Computed values

BS2F3 in C2/c, No. 15 was studied in r²SCAN+rVV10, where its electron effective mass for density of states calculations equals 4.8 m₀, its Nc at room temperature equals 2.6e+20 per cm³, its energy of the next conduction band above the lowest one equals 0.00 eV, its hole eff. mass equals 1.4 m₀, its mdh* equals 3.8 m₀ and its Nv at room temperature equals 1.9e+20 per cm³.
SrCaPdZn in R3m was studied in r²SCAN+rVV10, where its unscreened Drude ħω_p equals 4.34 eV, its lowest unscreened intraband plasma energy over electric-field directions equals 4.07 eV, its energy of the lowest-lying plasmon equals 6.76 eV, its plasmonic figure of merit −ε′/ε″ at 633 nm equals 1.6, its solar absorptance of an opaque sample equals 32 % and its luminous transmittance T_lum for a 10 nm thin film equals 55 %.
Hg2SiF5 in Cm, No. 8 was studied in r²SCAN+rVV10, where its DOS at the Fermi level (SOC included) equals 0.05 per eV per atom.
La4CoCd in F-43m, No. 216 was studied in r2SCAN, where its N(EF) equals 0.79 per eV per atom.
Within r2SCAN, PuCuPF in P4/nmm, No. 129 is found to have a cell volume per atom of 15.5 A^3/atom.
Within r2SCAN, Sc4PtZn3 in P4/mmm, No. 123 is found to have a formation energy from the elements of -0.65 eV/atom.
Tl2AgCuCl5 in Cmc21, No. 36 was studied in r²SCAN+U+rVV10, where its silver electric field gradient (Vzz) equals 2.90 ×10²¹ V/m², its asymmetry parameter η of the Ag EFG tensor equals 0.43, its copper electric field gradient (Vzz) equals -6.20 ×10²¹ V/m², its asymmetry parameter η of the Cu EFG tensor equals 0.43, its absolute value of the nuclear quadrupole coupling constant of copper equals 33.0 MHz and its highest pure quadrupole resonance frequency of copper equals 17.0 MHz.
Sc2MnIr3 in P63/mmc was studied in r2SCAN, where its N(EF) equals 0.65 per eV per atom.